Simulation summary

VTiSi4 [Amm2]; DFT (PBEsol); near-Fermi-level density of states (DOS, window half-width ≈ 0.2 eV): 0.489 states/eV per atom
Au2NdSi2 [I4/mmm], (100) surface plane, slab thickness = 4.3 Å; DFT (PBEsol) (remark: not the ground state); near-Fermi-level density of states (DOS, window half-width ≈ 0.2 eV): 1.282 states/eV per atom; spin polarization around the Fermi energy: 67.33 %; highest spin moment of any atom: 3.167 μB
IrTiSi2, film, in (100) orientation,, thickness: approx. 8 Å, indexing: ordered cell; DFT (PBEsol); near-Fermi-level density of states (DOS, window half-width ≈ 0.2 eV): 0.570 states/eV per atom
rock-salt indium(II) selenide, (110) surface plane, slab thickness = 10.5 Å; DFT (PBE); near-Fermi-level density of states (DOS, window half-width ≈ 0.2 eV): 0.400 states/eV per atom